rhombohedral Li4PCl (space group R-3m)
functional: PBEsol
E_form: -0.97 eV atom⁻¹

monoclinic NiSePS2 (space group C2)
functional: PBE+D3(BJ)
E_form: -0.26 eV atom⁻¹

ferroelectric NbLiO3
functional: r²SCAN
E_form: -2.80 eV atom⁻¹
lab value: formation enthalpy = -1338 kJ/mol, or -2.774 eV/atom

tetragonal Cu2Pt (space group I4/mmm)
functional: LDA
remark: doubtful: it includes the strain energy of another functional's geometry
E_form: -0.09 eV atom⁻¹

rhombohedral Sn3Mg4SiN8 (space group R3m)
functional: r²SCAN
E_form: -0.50 eV atom⁻¹

AlB5N6 (space group Cm)
functional: PET-OMAD-S (machine-learned potential)
remark: doubtful: it includes the strain energy of another functional's geometry
E_form: -1.14 eV atom⁻¹

trigonal Sn2ZrBa3O9 (space group P-3m1)
functional: LAK
remark: doubtful: it includes the strain energy of another functional's geometry
E_form: -2.94 eV atom⁻¹

monoclinic Al2Ag2SeS3 (space group C2)
functional: MACE-MPA-0 (machine-learned potential)
E_form: -0.73 eV atom⁻¹

monoclinic NiCo3SiGe (space group Pm)
functional: r²SCAN
E_form: -0.24 eV atom⁻¹

Sn2Ge2S4TeSe3, 2D sheet
functional: PBEsol
E_form: -0.21 eV atom⁻¹

trigonal Ge5Sn (space group P3m1)
functional: MACE-MPA-0 (machine-learned potential)
E_form: 0.03 eV atom⁻¹

monoclinic ZnCdPb3Se5 (space group Cm)
functional: PBE
E_form: -0.50 eV atom⁻¹

2H-AlP
functional: PBEsol
E_form: -0.57 eV atom⁻¹
lab value: AlP (F-43m): formation enthalpy = -166.5 kJ/mol (single crystal, 298 K)

monoclinic Nb3Ti2HfC6 (space group C2/m)
functional: PW91
remark: doubtful: it includes the strain energy of another functional's geometry
E_form: -0.80 eV atom⁻¹

tetragonal PtCo3Fe4 (space group P4/mmm)
functional: r²SCAN
E_form: -0.21 eV atom⁻¹

monoclinic MoWS2Te2 (space group Pm)
functional: PET-MAD-S 1.6 (machine-learned potential)
remark: doubtful: it includes the strain energy of another functional's geometry
E_form: -0.57 eV atom⁻¹